Calculated properties

Mg3FeSi2O8 (P21/c, No. 14) | r²SCAN+U | electron band mass: 19.00 m₀
KCu2H3P2O8F2 (C2/m, No. 12) | r2SCAN | electron band mass: 39.00 m₀
RaMnAm2S5 (I4/mcm, No. 140) | r2SCAN | ΔEf: -1.9 eV/atom
Cs2ZrMo3O12 (C2/c) | r2SCAN | mean atomic volume: 20 Å³ per atom
CuZn2Ga6 (R3) | r2SCAN | L* value: 94 | a* coordinate in CIELAB color space: 0.00 | CIELAB b*: 0.00 | metric chroma C*ab: 1
AgIn4SnSe8 (R3m, No. 160) | r²SCAN+rVV10 | ε2^inter(0.5 eV): 2.3 | ε2^inter(0.75 eV): 1.8 | ε2^inter(1 eV): 0.65 | ε2^inter(1.25 eV): 2.1 | ε2^inter(1.5 eV): 0.80 | ε2^inter(2 eV): 1.8
Ta3C (R-3m, No. 166) | r2SCAN | elastic tensor component C11: 428 GPa | elastic tensor component C12: 181 GPa | elastic tensor component C13: 127 GPa | elastic tensor component C33: 465 GPa | elastic tensor component C44: 35.3 GPa | elastic tensor component C14: 62.4 GPa
AgIn2S4 (Fd-3m, No. 227) | r2SCAN | ε2^inter(0.5 eV): 15 | ε2^inter(0.75 eV): 4.9 | ε2^inter(1 eV): 3.7 | ε2^inter(1.25 eV): 3.4 | ε2^inter(1.5 eV): 0.82 | ε2^inter(2 eV): 1.4